[DFT (PBEsol)] wurtzite aluminum nitride [P6_3mc], P at an interstitial site, in the q = -1 charge state: d(P–N) to the closest N atom = 1.73 angstrom, radial force constant of the shortest P–N pair = 21.1 eV/Å², d(P–Al) to the closest Al atom = 2.15 angstrom, radial force constant of the shortest P–Al pair = 15.8 eV/Å², P–Al distance to the 2nd nearest Al atom = 2.17 angstrom, bond-stretching force constant between phosphorus and its 2nd closest aluminum atom = 14.4 eV/Å²
[r2SCAN meta-GGA] t-ZrO2 (space group P42/nmc) co-doped with 6.25% Y and 3.12% Si on cation sites plus 1.56% compensating V_O per O site, zero stress, one Zr29Y2SiO63 special quasirandom structure (SQS) (remark: not checked against measurements): smallest pseudocubic lattice constant = 5.105 angstrom, middle pseudocubic lattice parameter = 5.123 angstrom, longest pseudocubic lattice constant = 5.221 angstrom
[r2SCAN + a Boltzmann size-effect model] tetragonal yttrium dicarbide [I4/mmm], single-crystalline, (100) top surface, I ∥ [010], specularity parameter p = 0 at all surfaces (remark: not checked against measurements; its bulk resistivity comes from a calculation that missed its lab check): 295 K resistivity of a square nanowire, 5 nm × 5 nm cross-section = 48.9 μΩ-cm, 295 K resistivity of a square nanowire, 10 nm × 10 nm cross-section = 32.5 μΩ-cm, 295 K resistivity of a square nanowire, 20 nm × 20 nm cross-section = 24.5 μΩ-cm
[r2SCAN+rVV10] one Re adatom on free-standing monolayer 1H-MoS2 with a 21.8° pentagon/heptagon tilt grain boundary (S-S bonded) (remark: this method missed its lab check): energy at the most stable site relative to bulk Re = -0.08 eV, most favourable site energy, adatom on the perfect sheet taken as zero = -6.34 eV
[transition-state theory on rev-vdW-DF2//r2SCAN+rVV10] Si(100)-(2×1) with two H per dimer, one on each dimer atom, reaction Si-H* + Ru(EtCp)2 → Si-Ru(EtCp)* + EtCpH (Ru(EtCp)2 = bis(ethylcyclopentadienyl)ruthenium) at a full inhibitor layer of butylphosphonic acid (bound by BuPO3H2 + H* → PC4H10O3* + H2; 5.1 per nm²), less one molecule per cell,, at a gas pressure of 10 Pa, in a 1.18 nm² simulation cell (remark: not checked against measurements; a structure isn't fully relaxed; a surface atom is drawn up, over an unknown barrier; from a constrained structure, not a true saddle; its electronic state is in doubt; other bonds change too; with estimated vibrations): base-10 logarithm of the unimolecular rate constant from the adsorbed state in s⁻¹ at 250 °C = -50.1
[LAK on r2SCAN geometries] a-InGaZnO4 (cooling rate 270 K/ps), O atom (neighbours Ga at 1.80 Å (which has 4 O), Ga at 1.91 Å (5 O), In at 2.18 Å (5 O); 1.93 Å from the defect) at an O vacancy (charge +2; the missing O was bonded to 1 In, 2 Ga and 1 Zn; nearest metals Ga at 2.1 Å, In at 2.2 Å, Ga at 2.3 Å, Zn at 2.4 Å and Ga at 3.6 Å) (remark: such values missed their lab check; a learned potential made the glass): ¹⁷O quadrupolar coupling constant C_Q = 5.63 MHz, quadrupole asymmetry parameter η = 0.11
[LAK on r2SCAN geometries] non-crystalline In–Ga–Zn oxide with [In]:[Ga]:[Zn] = 1:3:2, 24 Zn atoms, quenched, defect-free, sample ID 3 (remark: such values missed their lab check; a learned potential made the glass): average absolute nuclear quadrupole coupling constant C_Q of ⁶⁷Zn across all sites = 22.8 MHz, average magnitude of C_Q(⁶⁷Zn) for the 15 Zn atoms bonded to 4 O = 21.8 MHz, average magnitude of C_Q(⁶⁷Zn) for the 7 Zn atoms bonded to 5 O = 17.5 MHz
[r2SCAN+rVV10] a-SiO2 slab with 4.1 surface OH per nm², Mo(CO)6 adsorbed on a full inhibitor layer of benzotriazole (bound by benzotriazole + OH* → C6H4N3* + H2O; 2.1 per nm²), surface cell area 1.45 nm² (remark: not checked against measurements; one patch of a glass that a learned potential made; the slab has a lower form): E_ads of the molecule (negative = bound) = -0.69 eV
[HSE06 hybrid DFT] polar orthorhombic HfO2 (space group 29) with a cation-site Ce fraction of 18.8%, zero external stress, one Hf26Ce6O64 SQS supercell, one domain, index 1 for the long axis and 3 for the polar axis, pointing along P relative to fluorite (remark: not checked against measurements): piezoelectric strain constant d33 = -1.8 pm/V, piezoelectric strain constant d31 = -3.7 pm/V, piezoelectric strain constant d32 = -1.5 pm/V, piezoelectric strain constant d15 = -3.1 pm/V, piezoelectric strain constant d24 = 6.6 pm/V, effective d33,f of a film clamped by its substrate, along c = -3.30 pm/V
[ωB97M-V without VV10//ωB97X-D3(BJ)] gaseous As(OEt)3, name: triethoxyarsine: permanent dipole moment (PDM) = 1.46 D
[r2SCAN meta-GGA] amorphous Ga-Zn mixed oxide with a molar Ga-to-Zn ratio of 5:1, Ga atom (bonded to 4 O; to 5 O without the defect; 3.69 Å from the defect) at an O vacancy (charge +2; the missing O was bonded to 3 Ga and 1 Zn; nearest metals Ga at 1.9 Å, Zn at 2.4 Å, Ga at 2.4 Å, Ga at 2.5 Å and Ga at 3.2 Å) (remark: such values missed their lab check; a learned potential made the glass): ⁷¹Ga quadrupolar coupling constant C_Q = -15.8 MHz, quadrupole asymmetry parameter η = 0.81
[ωB97M-V//ωB97X-D3(BJ)] intermediate (IM) formed from HfCl4 and SiF2 en route to the insertion product Hf(SiClF2)Cl3 in the gas phase, spin singlet, original and newly formed bonds coexisting (remark: not checked against measurements): H_rel (298 K, separated reactants as zero) = -50.8 kJ mol⁻¹